{"compound": "alpha-alumina", "space_group": "R-3c", "system": "Mg_{Al}–Zn_{Al} complex, charge +1, spin 3/2, about C1 symmetry, nucleus: O with 3 Al at 1.84 to 1.96 Å and 1 Zn at 1.93 Å, 6.58 Å from the atom with the most spin", "method": "r²SCAN on HSE06 geometries", "nuclear quadrupole coupling constant of ¹⁷O [MHz]": -4.43, "N↑ − N↓ in the atom's Voronoi cell [electrons]": 0.165}
{"compound": "monoclinic hafnium oxide", "space_group": "P2_1/c", "system": "Ta_{Hf}–Y_{Hf} complex, charge +1, spin 1/2, about C1 symmetry, nucleus: O with 3 Hf at 2.06 to 2.17 Å, 2.6 Å from the atom with the most spin", "method": "r²SCAN on HSE06 geometries", "nuclear quadrupole coupling constant of ¹⁷O [MHz]": -1.90, "N↑ − N↓ in the atom's Voronoi cell [electrons]": 0.126}